DFT results

DFT-HSE06 gives S on the O site adjacent to Zr on the Si site ($\mathrm{S_{O}}$–$\mathrm{Zr_{Si}}$) in alpha-quartz O$_{2}$Si (net spin 1 μB at charge +3 and 0 μB at charge +2, in a metastable form at charge +2) (remark: it has rearranged away from the named sites; an unsure charge correction; one vibration describes it poorly; such barriers missed their lab check, and real ones can be far lower) a classical capture barrier from the configuration-coordinate curves (hole capture at charge +2) of 0.21 eV and a Marcus capture barrier (hole capture at charge +2) of 0.05 eV.

DFT-HSE06 gives Mg on Hf's site next to a vacancy of O in monoclinic HfO2 in P21/c (on the O site with 3 Hf neighbours at a mean 2.08 Å, net spin 0 μB at charge 0 and 1 μB at charge -1, in a metastable form at charge 0) (remark: the host also self-traps holes; such barriers missed their lab check, and real ones can be far lower) a classical capture barrier from the configuration-coordinate curves (hole capture at charge -1) of 2.44 eV and a Marcus capture barrier (hole capture at charge -1) of 2.21 eV.

DFT-HSE06 gives O on the C site ($\mathrm{O_{C}}$) in 3C-CSi in F$\bar{4}$3m, cubic (net spin 0 μB at charge +2 and 1 μB at charge +1) (remark: such barriers missed their lab check, and real ones can be far lower) a classical capture barrier from the configuration-coordinate curves (electron capture at charge +2) of 0.10 eV and a Marcus capture barrier (electron capture at charge +2) of 0.10 eV.

DD-r²SCAN predicts that Mg on the Ti site ($\mathrm{Mg_{Ti}}$) in anatase O$_{2}$Ti in I4$_{1}$/amd, tetragonal (net spin 2 μB at charge +2 and 1 μB at charge +1) (remark: the same atoms are lower as another defect; from an extrapolated curve; such barriers missed their lab check, and real ones can be far lower) has a classical capture barrier from the configuration-coordinate curves (electron capture at charge +2) of 0.52 eV and a Marcus capture barrier (electron capture at charge +2) of 0.61 eV.

DFT-r2SCAN predicts that N on the O site adjacent to a Ga monovacancy ($\mathrm{N_{O}}$–$\mathrm{V_{Ga}}$) in beta-Ga$_{2}$O$_{3}$ in C2/m, monoclinic (on the Ga site with 4 O neighbours at a mean 1.84 Å and the O site with 3 Ga neighbours at a mean 1.87 Å, net spin 2 μB at charge 0 and 1 μB at charge -1) (remark: one charge is never the lowest (negative U); the host also self-traps holes; from an extrapolated curve; such barriers missed their lab check, and real ones can be far lower) has a classical capture barrier from the configuration-coordinate curves (hole capture at charge -1) of 0.12 eV.

DFT-r2SCAN gives interstitial W in alpha-Al2O3 in R-3c (net spin 0 μB at charge +6 and 1 μB at charge +5, in a metastable form at charge +5) (remark: the same atoms are lower as another defect; one charge is never the lowest (negative U); an unsure charge correction; one charge would lose its carrier to a band; such barriers missed their lab check, and real ones can be far lower) a classical capture barrier from the configuration-coordinate curves (hole capture at charge +5) of 0.56 eV and a Marcus capture barrier (hole capture at charge +5) of 0.55 eV.

DD-r²SCAN predicts that Sn on the Ga site adjacent to an In monovacancy ($\mathrm{Sn_{Ga}}$–$\mathrm{V_{In}}$) in monoclinic indium gallium zinc oxide (InGaZnO$_{4}$) in P2/m, monoclinic (with its cations ordered, on the In site with 6 O neighbours at a mean 2.19 Å, net spin 2 μB at charge +2 and 1 μB at charge +1) (remark: the same atoms are lower as another defect; from an extrapolated curve; such barriers missed their lab check, and real ones can be far lower) has a classical capture barrier from the configuration-coordinate curves (electron capture at charge +2) of 0.44 eV and a classical capture barrier from the configuration-coordinate curves (hole capture at charge +1) of 0.00 eV.

DFT-HSE06 predicts that a substitutional N atom adjacent to a substitutional Pt atom ($\mathrm{N_{Si}}$–$\mathrm{Pt_{Si}}$) in Si (net spin 0 μB at charge +1 and 1 μB at charge 0) (remark: one charge is never the lowest (negative U); from an extrapolated curve; such barriers missed their lab check, and real ones can be far lower) has a classical capture barrier from the configuration-coordinate curves (electron capture at charge +1) of 0.51 eV.

DFT-r2SCAN predicts that N on the O site ($\mathrm{N_{O}}$) in bixbyite In$_{2}$O$_{3}$ in Ia$\bar{3}$, cubic (net spin 2 μB at charge +3 and 1 μB at charge +2) (remark: the host also self-traps holes; such barriers missed their lab check, and real ones can be far lower) has a classical capture barrier from the configuration-coordinate curves (hole capture at charge +2) of 0.09 eV.

DFT-r2SCAN predicts that Ga on Hf's site next to a vacancy of O in HfZrO4 in Pc (on the O site with 2 Hf + 1 Zr neighbours at a mean 2.11 Å, net spin 1 μB at charge -2 and 0 μB at charge -3) (remark: it has rearranged away from the named sites; such barriers missed their lab check, and real ones can be far lower) has a classical capture barrier from the configuration-coordinate curves (electron capture at charge -2) of 0.14 eV and a Marcus capture barrier (electron capture at charge -2) of 0.14 eV.

DFT-HSE06 predicts that interstitial F adjacent to interstitial H ($\mathrm{F_{i}}$–$\mathrm{H_{i}}$) in gallium nitride (GaN) (net spin 0 μB at charge +2 and 1 μB at charge +1) (remark: the same atoms are lower as another defect; it has rearranged away from the named sites; one vibration describes it poorly; from an extrapolated curve; such barriers missed their lab check, and real ones can be far lower) has a classical capture barrier from the configuration-coordinate curves (electron capture at charge +2) of 0.70 eV, a Marcus capture barrier (electron capture at charge +2) of 0.22 eV and a Marcus capture barrier (hole capture at charge +1) of 0.28 eV.

DFT-r2SCAN predicts that C on the Si site adjacent to Ti on the Si site ($\mathrm{C_{Si}}$–$\mathrm{Ti_{Si}}$) in beta-N$_{4}$Si$_{3}$ in P6$_{3}$/m, hexagonal (net spin 1 μB at charge -1 and 0 μB at charge -2, in a metastable form at charge -2) (remark: it has rearranged away from the named sites; a lower electronic state was found; one vibration describes it poorly; from an extrapolated curve; such barriers missed their lab check, and real ones can be far lower) has a classical capture barrier from the configuration-coordinate curves (hole capture at charge -2) of 1.66 eV.